DFT results

compound & symmetry & case & measured & method & E$_f$ [eV atom⁻¹] \\
\hline
Cu$_2$Te$_3$ & P2$_1$/m, no. 11 & non-spin-polarized & - & r2SCAN+rVV10 & -0.02 \\
HfTaBC & Cmcm, no. 63 & - & - & r2SCAN & -0.92 \\
Ca$_2$SiO$_4$ & Pbam, no. 55 & - & Ca2SiO4 (monoclinic, P21/c): formation enthalpy = -2255.2 kJ/mol (298 K) & r2SCAN & -3.03 \\
TiMoSi2 & Pmc21 & no spin & - & r2SCAN & -0.58 \\